First-principles data

monoclinic hafnia (space group P21/c, no. 14), nearest-neighbor W(Hf)–Ba(Hf) pair, q = +1, S = 1/2, approximately C1 symmetry by r²SCAN on HSE06 geometries (remark: a lower, rearranged state exists) => net spin on all the Ba atoms 0.02 electrons, net spin on all the Hf atoms -0.03 electrons, net spin on all the O atoms 1.00 electrons, net spin on all the W atoms 0.00 electrons